Crystal & Method & Ru-C distance in the transition state (breaking bond) [Å] & Magnitude of the transition state's imaginary frequency (rigid slab) [cm-1] & Net Bader charge on the adsorbate in the transition state [e] & Zero-point correction to the forward barrier [eV] \\
\hline
Ru(C$_2$H$_5$)(CO)* → Ru(C$_2$H$_5$)* + CO* on Ru(10$\bar{1}$5) & rev-vdW-DF2 & 2.83 & 128 & -0.49 & -0.02 \\